When the reaction TiF4* + H* → TiF3* + HF* on Al-terminated γ-TiAl(110) precovered with 8.8 H per nm² (1.37 nm² cell) is calculated with harmonic transition-state theory on optB88-vdW//rev-vdW-DF2 (remark: the same calculation in rev-vdW-DF2 missed its lab check on clean surfaces' barriers; a lower path, on which other bonds change too, may exist; only an estimate, as no saddle converged; may be too fast, as any rise to the separated fragments isn't counted), the log10 k_fwd (s⁻¹ per site, unit coverages) at 200 °C is -12.0, the log10 k_fwd (s⁻¹ per site, unit coverages) at 300 °C is -7.5 and the log10 k_fwd (s⁻¹ per site, unit coverages) at 400 °C is -4.4. When polar orthorhombic (Pca21) ZrO2 with Ga on 3.12% of the cation sites and V on 3.12% of the cation sites (zero external stress, one Zr30GaVO64 SQS supercell, one domain, index 1 for the long axis and 3 for the polar axis, pointing along P relative to fluorite) is calculated with r2SCAN+rVV10 (remark: not checked against measurements), the elastic constant C11 is 311 GPa, the elastic constant C22 is 370 GPa, the elastic constant C33 is 373 GPa, the elastic constant C23 is 124 GPa, the elastic constant C13 is 95 GPa and the elastic constant C12 is 120 GPa.